crystal	space group	method	remark	elastic constant C11 [GPa]	elastic constant C12 [GPa]	elastic constant C13 [GPa]	elastic constant C33 [GPa]	elastic constant C44 [GPa]
CoLuSeTe	P3m1	PET-OMat-S (machine-learned potential)	doubtful: it relaxed to a cell whose proportions differ from the given one's by over 8%	82.19	27.51	30.31	89.53	-20.60
Fe2V	P-3m1	PET-OMat-S (machine-learned potential)	-	246.4	143.1	85.16	359.1	27.81
AgK5Te3	P-62m	LDA	-	25.51	23.01	-0.24	21.31	-5.40
CaC2-type calcium peroxide	-	PBE	doubtful: the cell is unstable against strain in DFT	216.8	57.18	31.07	37.86	-180.2